DFT results

At the BEEF-vdW on rev-vdW-DF2 geometries level, an ordered monolayer of the phosphonic acid C11H25O4P (R-PO(OH)2 → RPO3H* + ½ H2, R = 11-hydroxyundecyl) on clean cobalt (0001) surface (packing density 3.81 molecules/nm², 1 per supercell) (remark: not checked against measurements; uncertain by about 0.2 μB) shows an adsorbate-induced shift in the spin moment of the FM slab of 0.1 μB per molecule.